Simulation summary

Q: What does harmonic transition-state theory on r2SCAN+rVV10//rev-vdW-DF2 give for AlI₃* → AlI₂* + I* on Ta-precovered, Al-terminated Al₃Ta(110) (17.9 Ta/nm²) (1.4 nm² cell) (remark: the same calculation in rev-vdW-DF2 missed its lab check on clean surfaces' barriers; an adsorbed state may be short-lived; it may split as it lands; may be too fast, as any rise to the separated fragments isn't counted; further bonds break past the saddle)?
A: The log10 k_fwd (s⁻¹) at 200 °C is 11.8, the log10 k_fwd (s⁻¹) at 300 °C is 11.9 and the log10 k_fwd (s⁻¹) at 400 °C is 12.0.

Task: estimate the PBEsol result for the band of the in-plane vibration of H bonded to three Mo (the highest in wavenumber of 3 such; one mode per cell) at the reacting site before the step SiH2* → SiH* + H* (earlier: SiH4 dissociates at its bond to H, then the fragment gives H to the face) on Mo(110) (clean) (1.1 nm² cell) (remark: not checked against measurements).
Answer: out-of-plane IR intensity per cell 0.1 km/mol

Task: estimate the ωB97M-V//ωB97X-D3(BJ) result for the gas-phase ion-pair formation e⁻ + P(NMe2) → P⁻ + NMe2⁺ (rearranged) + e⁻ (remark: not checked against measurements).
Answer: thermodynamic threshold (T = 0 K) 7.98 eV

Q: What does r²SCAN give for InAs (F-43m) with Sn on 1.56% of the As sites (2.8×10²⁰ cm⁻³) (periodic array of neutral dopants, at the undoped r2SCAN+rVV10 lattice, no spin-orbit coupling) (remark: not checked against measurements; its carriers are neither clearly free nor bound; the valence band edge is ill-defined)?
A: The calculated average in-gap impurity band energy relative to the VBM is 0.06 eV, the calculated low-energy edge of the impurity band in the forbidden gap, measured from the VB top is 0.01 eV, the calculated top of the impurity band in the band gap, measured from the valence band maximum is 0.15 eV, the electron occupancy of the impurity band in the bandgap is 71 %, the Sn contribution to the impurity band in the band gap is 14 % and the weight on the first coordination shell of Sn of the impurity band (IB) within the bandgap is 12 %.

Q: What does LAK on r2SCAN geometries give for an O atom (bonded to 2 In and 1 Ga; 3.00 Å from the defect) at interstitial H (charge -1; as H on metal; nearest metals In at 1.8 Å, In at 2.7 Å, Zn at 2.8 Å, Zn at 2.9 Å and Zn at 3.5 Å) in amorphous multicomponent oxide with In, Ga and Zn cations in a mole ratio of 2:1:1 (remark: such values missed their lab check; a learned potential made the glass; usually not the lowest form at this charge)?
A: The ¹⁷O quadrupole coupling constant (C_Q) is 4.29 MHz.

Task: estimate the B3LYP-D4/C-PCM result for transition state 2 of the aqueous-phase Ga(OH)₂(H₂O)-AsH₂ + HF reaction (Ga–As scission, cluster model of GaAs) (1 further explicit water, etchant at 1 mol/L, a path on which the metal first binds the new group; at this point: 3 H transfers).
Answer: d(Ga–As) for the bond to the leaving group 2.442 Å and magnitude of the unstable-mode frequency 1077 cm-1

Q: What does binary-encounter-Bethe (BEB) theory on G0W0 levels//ωB97X-D3(BJ) give for gaseous CH2FCF3 (name: 1,1,1,2-tetrafluoroethane) (remark: not checked against measurements)?
A: The total electron-impact ionization cross section at 200 eV is 7.69 Å², the total electron-impact ionization cross section at 500 eV is 5.09 Å² and the total electron-impact ionization cross section at 1000 eV is 3.24 Å².

Q: What does r2SCAN+rVV10//rev-vdW-DF2 give for the reaction Ir(hfac)(CO)2* → Ir(CO)2* + hfac* on Ir(111) precovered with 5.6 NH per nm² (1.61 nm² cell, hfac: hexafluoroacetylacetonate) (remark: the same calculation in rev-vdW-DF2 missed its lab check on clean surfaces' barriers; the layer rearranges into a lower form than its reference; the layer has a lower arrangement that the search missed; the barrier may be too high, as the path starts above the reactants' lowest state; counts from the reactant's rearranged layer; the top may be too high, as its layer is in a higher form than the reactant's; the search may have missed a lower arrangement of the layer)?
A: The energy barrier for the surface reaction from the adsorbed initial state is 1.44 eV.

Task: estimate the PBEsol on HSE06 geometries result for Ge on Al's site next to Zr on Al's site in wurtzite AlN in P63mc (charge +1, spin 1/2, about Cs symmetry, nucleus: Al with 4 N at 1.87 to 1.93 Å, 3.0 Å from the atom with the most spin) (remark: this charge is never the stable one).
Answer: aluminum-27 nuclear quadrupole coupling eQV_zz/h -3.50 MHz and net spin within the atom's Voronoi cell 0.012 electrons

Task: estimate the ωB97M-V/SMD//B3LYP-D4 with no outer waters result for [WO₂(C₂HO₄)(C₂O₄)(OH)]2- in aqueous media (distorted octahedral, singlet, ligand bound by 3 carboxyl O, protonated at carboxyl O; ligand, in any protonation state: oxalate).
Answer: partial charge on W from IAO population analysis 2.04 e, total IAO charge on coordinated C₂O₄ -1.39 e, total IAO charge on coordinated C₂HO₄ -0.74 e, average partial charge on an oxo oxygen atom from intrinsic atomic orbital analysis -0.73 e, IAO partial charge of the OH ligand -0.44 e and max q_IAO(H) 0.433 e

Q: What does rev-vdW-DF2 give for Si2Cl6 adsorbed on Si-terminated CoSi2(111) precovered with 2.7 Me-amd per nm² (1.49 nm² cell, Me-amd: N,N'-dimethylacetamidinate) (remark: the layer has a lower arrangement that the search missed)?
A: The longest chlorine-silicon bond length in the adsorbate is 2.06 Å and the Si–Si bond length in the adsorbate is 2.34 Å.

Q: What does r2SCAN on HSE06 geometries give for a silver–vacancy defect pair (Ag_Zn–V_O) in ZnO (charge 0, spin 1/2, about Cs symmetry, nucleus: O with 4 Zn at 1.94 to 1.99 Å, 3.5 Å from the atom with the most spin, mean of 2 alike) (remark: this charge is never the stable one; in a test radical the isotropic part was over 25% off the all-electron value)?
A: The isotropic part of the ¹⁷O hyperfine tensor is -12.4 MHz and the ¹⁷O dipolar hyperfine coupling T (A∥ = a_iso + 2T) is -4.65 MHz.

Task: estimate the rev-vdW-DF2 result for an ordered monolayer of the thiol C4H10S (R-SH → RS* + ½ H2, R = butyl) on adsorbate-free TiC(100) (remark: not checked against measurements; a small difference, which magnifies errors).
Answer: incremental reaction energy per added molecule (3.57 → 4.29 nm⁻², negative if exothermic) 0.2 eV and incremental reaction energy per added molecule (4.29 → 5.36 nm⁻², negative if exothermic) -1.0 eV

Q: What does HSE06-D3(BJ)//r2SCAN+rVV10 with a CCSD(T) cluster correction give for the etch step (*Ge)SiH3 + H(g) → *Ge• + SiH4(g) (H• breaking the last Si-Ge back bond, from the Si side) on Ge(111), with one H on each top Ge atom (1.25 nm² cell) (remark: not checked against measurements)?
A: The reaction energy from the separated reactants to the separated products is -1.09 eV, the ΔE from separated reactants to adsorbed products, prior to desorption is -1.31 eV and the ΔE_des of the gaseous product is 0.22 eV.

Q: What does G0W0@ωB97X-D3(BJ)//ωB97X-D3(BJ) give for gaseous Mo(Me-amd)2 (name: bis(N,N'-dimethylacetamidinato)molybdenum) (remark: not checked against measurements)?
A: The binding energy of occupied level 19 counted down from the HOMO, degenerate levels counted once is 14.4 eV, the binding energy of occupied level 20 counted down from the HOMO, degenerate levels counted once is 15.3 eV, the binding energy of occupied level 21 counted down from the HOMO, degenerate levels counted once is 15.7 eV, the binding energy of occupied level 22 counted down from the HOMO, degenerate levels counted once is 15.9 eV, the binding energy of occupied level 23 counted down from the HOMO, degenerate levels counted once is 16.9 eV and the binding energy of occupied level 24 counted down from the HOMO, degenerate levels counted once is 20.8 eV.

Task: estimate the r2SCAN+rVV10 result for SiHCl₃ adsorbate on the (110) face of chlorinated rutile TiO₂, 2.6 terminal Cl/nm² and 2.6 bridging Cl/nm² (coverage 0.87 per nm², intact).
Answer: q_ads (Bader, net) 0.04 e and adsorption-induced vacuum level shift -0.22 eV

Task: estimate the PBEsol result for the band of the symmetric C-H stretch of CH3 bonded to C (3 modes per cell) at the reacting site before the step O-SiH2(NHtBu)* + H2O → O-SiH2(OH)* + tBuNH2 (earlier: SiH2(NHtBu)2 binds at O-H and loses NHtBu as tBuNH2) on a-InGaZnO₄ terminated by OH at an areal density of 6.9 nm⁻² (1.2 nm² cell) (remark: one small patch, and a learned potential made the glass).
Answer: mean internuclear distance r of the bonds taking part in the stretch 1.105 Å

Q: What does r2SCAN ΔSCF on r2SCAN+rVV10 geometries give for a C atom (in C4H10Ga; bonded to 2 H, C and Ga; one of 2 alike) of reacted GaEt3 (split into C4H10ClGa (with Cl from the slab, on Cl) and C2H5 (on Ge)) on chlorine-passivated Si₀.₅Ge₀.₅(100)-2×1 surface (one Cl on each dimer atom) (coverage 0.82 per nm²) (remark: its lab check passed, but had no case like this; one random arrangement of the alloy; other products may be lower)?
A: The C 1s binding energy (referenced to the vacuum level of the adsorbate-free surface, calibrated to one measured line) is 289.13 eV.

Q: What does r2SCAN+rVV10 give for Pt_ad on free-standing monolayer PdSe₂ (pentagonal) (remark: the same atoms are lower as another defect; such values missed their lab check)?
A: The trap level Et − Ev (1+/0) is -0.10 eV, the trap depth Ec − Et (1+/0) is 1.71 eV, the ε(+1/0) vs. vacuum is -5.71 eV, the trap level Et − Ev (0/1-) is 1.19 eV, the trap depth Ec − Et (0/1-) is 0.42 eV and the ε(0/-1) vs. vacuum is -4.42 eV.

Q: What does r2SCAN+rVV10 give for a perovskite (SrHfO₃)_8 cell with Nd occupying 2 of the Sr positions and 1 more left vacant (lowest arrangement found, stress-free, space group Pm, pseudocubic axes a ≤ b ≤ c) (remark: this method missed its lab check)?
A: The soft TO mode frequency for E ∥ a is 91 cm-1, the wavenumber of the soft transverse optical phonon polarised along b is 132 cm-1, the polar soft-mode frequency ωSM along c is 261 cm-1, the soft-mode fraction of the ionic dielectric constant along a is 0.15, the b-axis soft-mode contribution normalized to the b-axis ionic dielectric constant is 0.10 and the relative contribution of the soft mode to the lattice dielectric constant along c is 0.25.

Q: What does r2SCAN+rVV10 give for an unsupported (101) nanosheet comprising 6 cationic layers of t-Hf₀.₅Zr₀.₅O₂ (P42/nmc) (indexed on a 3.6 × 3.6 × 5.2 Å cell, Hf and Zr in alternate planes, bare, doped with 1 Mg for Hf and 1 O vacancy per 45 Å² cell, dopants in the middle layers) (remark: not checked against measurements; includes the doped film's leaving its phase)?
A: The layer-resolved mean bond-vector change on doping, cation layer 1 from either surface, face-averaged is 0.52 Å, the layer-resolved mean bond-vector change on doping, cation layer 2 from either surface, face-averaged is 0.54 Å and the layer-resolved mean bond-vector change on doping, cation layer 3 from either surface, face-averaged is 0.55 Å.

Task: estimate the HSE06 ΔSCF on r2SCAN+rVV10 geometries result for a C atom (in a molecule with no bond to the surface; bonded to 3 H and C) of intact adsorbed BuOH on (101) face of alpha-cristobalite SiO₂ with 2.4 O-bound trimethylsilyl groups and 2.4 OH groups per square nanometre (coverage 0.61 per nm²) (remark: its lab check passed, but had no case like this; one of several forms of this termination).
Answer: C 1s binding energy (referenced to the vacuum level of the adsorbate-free surface, calibrated to one measured line) 289.67 eV

Q: What does RPBE//rev-vdW-DF2 give for the reaction MoH2Cp2(g) + Si2H6(g) → MoSi2(s) + 2 CpH(g) + 3 H2(g) (remark: this method missed its lab check, putting depositions too far uphill)?
A: The ΔE_rxn (electronic) is -1.64 eV, the thermodynamic driving force as ΔG of reaction at 200 °C, each gas at 1 bar is -3.38 eV, the thermodynamic driving force as ΔG of reaction at 300 °C, each gas at 1 bar is -3.73 eV and the thermodynamic driving force as ΔG of reaction at 400 °C, each gas at 1 bar is -4.09 eV.

Q: What does r²SCAN give for an aluminum–vacancy defect pair (Al_Zn–V_S) in zinc-blende ZnS in #216 (in its lowest form at each charge) (remark: the pair may not be bound; not checked against measurements)?
A: The trap level Et − Ev (3+/1+) is 0.54 eV, the pressure dependence of the (+3/+1) level above EV, d(ET − EV)/dP is -113 meV/GPa and the pressure coefficient of EC − ε(+3/+1) is 171 meV/GPa.

Task: estimate the DD-r2SCAN result for Hf on Si's site next to a vacancy of N in beta-Si3N4 in P63/m (on the N site with 3 Si neighbours at a mean 1.74 Å, net spin 0 μB at charge -1 and 1 μB at charge -2, in a metastable form at charge -1) (remark: such values missed their lab check).
Answer: energy released on relaxing charge state -1 from the equilibrium geometry of charge state -2 to its own 0.69 eV, HR factor, q = -1, starting at the q = -2 geometry 13, effective harmonic phonon energy of the q = -1 potential energy curve in the -1/-2 configuration coordinate diagram 42 meV, energy released on relaxing charge state -2 from the equilibrium geometry of charge state -1 to its own 0.67 eV, HR factor, q = -2, starting at the q = -1 geometry 13 and effective harmonic phonon energy of the q = -2 potential energy curve in the -1/-2 configuration coordinate diagram 41 meV

Q: What does r2SCAN+rVV10 give for one NO molecule in amorphous TiSi2O6 (at one cell's lowest site, centred 2.79 Å from the nearest atom of the undisturbed glass, closest contact N to Ti 2.64 Å, at rest) (remark: a learned potential made the glass; the search can miss sites where the gas takes an electron or reacts)?
A: The net AIM charge on the molecule is 0.01 e, the fraction of the gas-phase spin moment remaining localized on the molecule is 0.94, the internuclear distance of the molecule's bond is 1.160 Å, the largest single-atom displacement of the glass network is 0.13 Å and the strain energy of the glass network is 0.05 eV.

Q: What does LAK on r2SCAN geometries give for an O atom (bonded to 1 In, 1 Ga and 1 Zn; 2.86 Å from the defect) at an O vacancy holding one H (charge -1; as H on metal; the missing O was bonded to 2 Ga and 1 Zn; nearest metals Ga at 1.7 Å, Zn at 1.9 Å, Ga at 2.5 Å, Zn at 3.2 Å and Ga at 3.3 Å) in amorphous multicomponent oxide with In, Ga and Zn cations in a mole ratio of 1:3:6 (remark: such values missed their lab check; a learned potential made the glass; it may ionize in a larger cell; metals trap two of the electrons, and in HSE06 such forms are almost never as stable as charge +1)?
A: The ¹⁷O quadrupole coupling constant (C_Q) is 3.57 MHz.

Q: What does LAK on r2SCAN geometries give for an O atom (bonded to 2 In and 2 Zn; 3.17 Å from the defect) at an O vacancy holding one H (charge +1; as H on metal; the missing O was bonded to 1 In and 3 Zn; nearest metals Zn at 1.8 Å, Zn at 2.0 Å, In at 2.4 Å, Zn at 2.5 Å and Zn at 3.0 Å) in amorphous In-Zn mixed oxide with a molar In-to-Zn ratio of 1:3 (remark: such values missed their lab check; a learned potential made the glass)?
A: The ¹⁷O quadrupole coupling constant (C_Q) is -2.99 MHz.

Q: What does HSE06 on r2SCAN+rVV10 geometries give for vacancy-compensated Tb-doped HfO₂ in the antipolar Pbca structure, 18.8% Tb on cation sites, 4.69% V_O on O sites (stress-free, one quasi-random Hf26Tb6O61 cell) (remark: not checked against measurements; the polar phase is strongly distorted; a more distorted form of the stress-free antipolar phase is lower)?
A: The ΔE vs. Pca2_1 is 35.8 meV per formula unit.

Q: What does HSE06 give for a Si dangling bond (backed by three N) with added O near the interface of Si3N4 on the polar faces of GaN (1.0 Å into the amorphous Si3N4 from interface 2, the N face, (000-1), of GaN against Si3N4) (remark: one site in one model; the passivant also bonds to other atoms)?
A: The total spin moment in charge state -1 is 0.00 μ_B, the length of the shortest bond formed by the O atom, with Si, charge state -1 is 1.653 Å and the IAO charge of the O atom, charge state -1 is -0.90 e.

Task: estimate the r²SCAN result for a tungsten–hydrogen defect pair (W_Hf–Hᵢ) in ordered Hf₀.₅Zr₀.₅O₂ in #7 (net spin 1 μB at charge +2 and 2 μB at charge +1, in a metastable form at charge +2) (remark: the pair isn't bound at some charges; such values missed their lab check).
Answer: emission bandwidth at 0 K for electron capture by a center of charge +2 0.52 eV

Q: What does r2SCAN with HSE06 band edges give for lanthanum on the niobium site in B-Nb₂O₅ in #15 (remark: less sure for a partly filled d or f shell; a charge may not be stable; the host's gap is unsure)?
A: The trap level Et − Ev (2+/1+) is 1.34 eV, the trap depth Ec − Et (2+/1+) is 2.72 eV, the trap level Et − Ev (1+/0) is 1.48 eV and the trap depth Ec − Et (1+/0) is 2.58 eV.